Calculated properties

r²SCAN run on O vacancy near the SiO2/polar-Al0.25Ga0.75N interfaces, interface 1, a-SiO2 on the metal face of Al0.25Ga0.75N(0001), 1.0 Å into the SiO2, Al/Si coordination 1/1 (remark: one site in one model; one charge is only metastable; the same calculation in HSE06 missed its lab check) finished: (0/-2) charge transition level above the VBM of Al0.25Ga0.75N = 3.35 eV
HSE06 run on O vacancy with added NH near the interface of Al2O3 on Al0.25Ga0.75N(0001), interface 1, Al0.25Ga0.75N (0001) (Ga face)/amorphous Al2O3, d = 0.8 Å into the Al2O3 (remark: one site in one model; the glass itself may hold the carrier; this method missed its lab check) finished: (+2/0) charge transition level above the VBM of Al0.25Ga0.75N = 0.62 eV
TASK run on N vacancy near the Si3N4/polar-Al0.25Ga0.75N interfaces, Al0.25Ga0.75N side of interface 1 (metal face (0001), against Si3N4), 1.4 Å deep, coordinated by 4 Ga (remark: one site in one model; the same calculation in HSE06 missed its lab check) finished: (+3/+1) charge transition level above the VBM of Al0.25Ga0.75N = 0.11 eV, (+1/0) charge transition level above the VBM of Al0.25Ga0.75N = 2.85 eV, (0/-1) charge transition level above the VBM of Al0.25Ga0.75N = 3.09 eV